Calculated properties

clean Ru(0001) surface, reaction C6H9* + H2 → hexyne + H* at a full inhibitor layer of 3-hexyne (bound by hexyne → C6H9* + ½ H2; 3.2 per nm²), 1.57 nm² periodic slab model by RPBE//r²SCAN+rVV10 (remark: r2SCAN+rVV10 missed its lab check on layers' densities and losses) -> reaction energy from the separated reactants to the adsorbed products -0.63 eV, reaction energy between isolated reactants and isolated products -0.80 eV, E_des of the gaseous product -0.17 eV